Calculated properties

Crystal & Space group & Case & Functional & Computed electronic band gap [eV] \\
\hline
AlGa2Li3O6(010) & Cm & film thickness 4.6 Å & GW (G0W0@r2SCAN) & 5.73 \\
Sr2Zn6Ga3 & P-62m & (10-10) surface, 6.7 Å film & hybrid DFT (HSE06) & 0.00 \\
Ag2CaSe4Te & Imma & - & DFT (PBEsol) & 0.00 \\
Cs2RbMg12As9 & Cmmm & - & hybrid DFT (HSE06) & 1.81 \\